Simulation summary

Task: estimate the PBEsol result for FeNi in Fmmm (+1% uniaxial strain parallel to [100]).
Answer: a-axis length 4.967 Å, unit-cell parameter b 6.986 Å, c 10.00 Å, ρ_calc 8.767 g/cm³, average nearest-neighbour interatomic distance 2.452 Å and minimum first-shell distance around Fe 2.445 Å
In the lab, unstrained FeNi (tetrataenite, P4/mmm) shows a density of 8.275 g/cm³ (calculated from cell).